First-principles data

| compound | symmetry | system | theory | remark | principal ¹¹B hyperfine coupling constant of smallest magnitude [MHz] | middle ¹¹B hyperfine tensor eigenvalue (ordered by magnitude) [MHz] | largest-magnitude principal value of the ¹¹B hyperfine tensor [MHz] | core-polarization contribution to the ¹¹B isotropic hyperfine coupling constant [MHz] |
|---|---|---|---|---|---|---|---|---|
| BN | F-43m | Cr on B's site, charge -1, spin 2, about Cs symmetry, nucleus: B with 4 N at 1.50 to 1.58 Å, 2.61 Å from the atom with the most spin | HSE | in a test radical the isotropic part was over 25% off the all-electron value | 2.85 | 3.13 | 6.44 | -0.15 |